Calculated properties

Formula, Space group, Method, Remark, Energy of formation [eV/atom]
Ni₂MoWGe₄Si₄, C222, DFT-PBEsol, -, 0.03
Cd₃Mg₂SSe₄, R3m, SevenNet-l3i5 (machine-learned potential), -, -0.87
Zr8In, I4/mmm, PET-OMat-S (machine-learned potential), -, -0.09
Ti₄Se₅Te₃, P3m1, r2SCAN+rVV10, -, -0.99
V₄AuSiC₂, P-6m2, DFT-PBEsol, -, -0.54
MgLaPd₂Ge, I-4m2, DFT-HSE06, -, -0.82
LiAgS, F-43m, RPA@r2SCAN, -, -0.81
CdSn₃O₄, Pmm2, r2SCAN+rVV10, -, -1.31
HgN₂, C2/m, r2SCAN+rVV10+SOC, -, 0.08
KAg₂SbSe₃S, Cm, DFT-PBEsol, -, -0.33
RbLi₂Bi, Fm-3m, DFT-PBEsol, -, -0.40
Cs₂KInCl₆, R-3, MS2, doubtful: it includes the strain energy of another functional's geometry, -1.85